Calculated properties

Ca on Al's site next to a vacancy of N in wurtzite AlN in P63mc (charge -2, atom: Ca with 4 N at 2.22 to 2.96 Å and 1 Al at 2.82 Å, part of the defect) was studied in PBEsol ΔSCF on r²SCAN geometries (remark: such values missed their lab check, which had only other elements), where its core-level Ca 2p binding-energy shift (relative to Ca on Al's site at charge -1) equals -1.09 eV.

Within r²SCAN on r²SCAN+rVV10 geometries, intact adsorbed aniline on hydroxylated (0001)-oriented α-Al$_2$O$_3$ slab with 5.1 singly coordinated and 5.1 bridging OH groups per nm² (coverage 0.73 × 10¹⁴ cm⁻²) (remark: at best metastable, as a reacted form is lower; a bond of the surface opens) is found to have a shift of the vacuum level by the adsorbate (relative to the adsorbate-free surface) of -1.28 eV.

The point defect Ir$_{\mathrm{Ge}}$ in rutile GeO$_2$ in P4$_2$/mnm, tetragonal was studied in HSE06, where its emission width at 300 K (electron capture at charge +1) equals 0.63 eV.

Within rev-vdW-DF2//r²SCAN+rVV10, the reaction O(g) → O(surface) on H-capped Ge(110) (H:Ge = 1:1 in the top layer) carrying 1.5 adsorbed O per nm² (1.36 nm² supercell) (remark: r2SCAN+rVV10 missed its lab check on metals) is found to have a mean reaction energy (from zero up to this coverage) of -5.70 eV.